PBEsol gives CaMg2CdN2I2 [Cmm2] a mean separation ⟨d⟩ between calcium and its 2 closest neighbors of 2.300 Å.